Computed values

c-BN, boron–nitrogen divacancy (V_B–V_N), charge -1, spin 1/2, about Cs symmetry, nucleus: B with 4 N at 1.52 to 1.59 Å, 1.52 Å from the atom with the most spin, mean of 2 alike | HSE06 (remark: in a test radical the isotropic part was over 25% off the all-electron value) | a_iso(¹¹B): -17.6 MHz | dipolar hyperfine coupling T of ¹¹B (A∥ = a_iso + 2T): 2.97 MHz
4H-SiC, B–B complex (B_Si–B_Si), 4H polytype, charge -1, spin 1/2, on the hexagonal site of Si and the hexagonal site of Si, about C1 symmetry, nucleus: B with 3 C at 1.65 to 1.66 Å, part of the defect, 2.5 Å from the atom with the most spin | r2SCAN on HSE06 geometries (remark: in a test radical the isotropic part was over 25% off the all-electron value) | a_iso(¹¹B): -4.59 MHz | dipolar hyperfine coupling T of ¹¹B (A∥ = a_iso + 2T): 2.88 MHz
diamond cubic Si, B–Zn complex (B_Si–Zn_Si), charge 0, spin 1/2, about Cs symmetry, nucleus: B with 3 Si at 2.04 Å, part of the defect, 4.29 Å from the atom with the most spin | HSE06 (remark: the ground state is unsure; probably depends on the cell's size; in a test radical the isotropic part was over 25% off the all-electron value) | a_iso(¹¹B): -0.09 MHz | dipolar hyperfine coupling T of ¹¹B (A∥ = a_iso + 2T): -0.78 MHz